- Janus monolayer SnGeTe2 of SnS type with Ge–Te in the top sublayer and Sn–Te in the bottom sublayer, relaxed from a polar start: r²SCAN (remark: not checked against measurements; another form is lower than the polar one) lattice constant along the armchair (AC) axis 4.717 Å, a_zigzag 4.319 Å, thickness between the outermost atomic planes 2.90 Å, armchair component of the polar cation displacement 0.404 Å, in-plane 2D electric polarization 360 pC/m, electric potential of the vacuum above relative to the vacuum below -0.316 V